crystal & symmetry & system & method & remark & C_Q(¹⁰¹Ru) [MHz] \\
\hline
4H-SiC & P63mc & interstitial Ru, 4H polytype, charge -1, spin 1/2, about C1 symmetry, nucleus: Ru with 4 C at 2.00 to 2.17 Å and 6 Si at 2.16 to 2.48 Å, part of the defect and with the most spin & DD-PBE0 on HSE06 geometries & not checked against measurements & 101 \\